Simulation summary

At the r2SCAN+rVV10 level, Cu3SF (P-1) (remark: the magnetic order is undecided) shows a maximum on-site magnetic moment of 0.70 μ_B, a magnetic polarization J of 0.07 T and a magnitude of the spin polarisation of the Fermi-level density of states of 40 %.
According to r2SCAN+rVV10, Ag2MnSe3S (P3m1) has a maximum on-site magnetic moment of 4.17 μ_B, a magnetic polarization J of 0.00 T, a magnitude of the spin polarisation of the Fermi-level density of states of 0.00 % and an E(lowest non-FM order) − E(FM) of -14 meV per magnetic atom.